Simulation summary

(112̄0)-oriented In₂Al₃P₃Sb₂ surface (No. 160), 6.2 Å thick / HLE16 / valence band maximum below the vacuum level: 6.13 eV
PbZnTe2 (R3m), sheet, 2 layers / rVV10 (remark: doubtful) / valence band maximum below the vacuum level: 5.38 eV